Simulation summary

* ordered GaAs₀.₂₅Sb₀.₇₅ in P-4m2, no. 115, neutral vacancy on the As sublattice, 32-atom cell, μ_i = μ_i(pure element): r2SCAN+D3(BJ) ΔE_f 3.38 eV
* Sn3Ge2SiN8 in Cm, neutral Si-on-Sn antisite (4-fold site), 28-atom cell, from the pure elements: DFT-PBEsol (remark: doubtful: the cell isn't fully relaxed) ΔE_f -1.70 eV
* Pb₇Se₄Te₃ in Immm, no. 71, neutral interstitial H, 28-atom cell, μ_i = μ_i(pure element): DFT (r2SCAN) ΔE_f 1.42 eV
* BiAlMg₂O₆ in R3, no. 146, neutral vacancy on the O sublattice (site 2 of 2), 40-atom cell, μ_i = μ_i(pure element): hybrid DFT (HSE06) (remark: doubtful: it includes the strain energy of another functional's geometry) ΔE_f 1.72 eV
* TlAuSb in Pna2₁, no. 33, neutral vacancy on the Tl sublattice (site 2 of 2), 24-atom cell, μ_i = μ_i(pure element): N12 (remark: doubtful: it includes the strain energy of another functional's geometry) ΔE_f 0.52 eV
* InMg₈ in I4/mmm, no. 139, neutral interstitial O, supercell of 27 atoms, under magnesium-rich conditions: r2SCAN+D3(BJ) ΔE_f -4.34 eV
* SnPtBaGe₂ in I4mm, no. 107, neutral Ge antisite on the Pt site, 25-atom cell, μ_i = μ_i(pure element): DFT (r2SCAN) ΔE_f 1.98 eV
* Ti₂CSb in R-3m, no. 166, neutral interstitial O, 28-atom cell, μ_i = μ_i(pure element): DFT-PBEsol ΔE_f -2.16 eV
* AuMoZr₂ in P4/mmm, no. 123, neutral vacancy on the Mo sublattice, 32-atom cell, μ_i = μ_i(pure element): DFT-PBEsol ΔE_f 1.48 eV
* HfZrCTe in P63mc, neutral C interstitial, 32-atom cell, from the pure elements: hybrid DFT (HSE06) (remark: doubtful: it includes the strain energy of another functional's geometry) ΔE_f 2.13 eV
* Zn₃CoTi₄ in P4/mmm, no. 123, neutral vacancy on the Co sublattice, 32-atom cell, μ_i = μ_i(pure element): r2SCAN+rVV10 (remark: doubtful: a missing or small moment may come from starting with too little spin, or none) ΔE_f 1.43 eV
* ordered Si₀.₅Ge₀.₅ in R3, no. 146, neutral vacancy on the Ge sublattice (next to 2 Ge and 2 Si), supercell of 32 atoms, under germanium-rich conditions: GAM (remark: doubtful: it includes the strain energy of another functional's geometry) ΔE_f 1.50 eV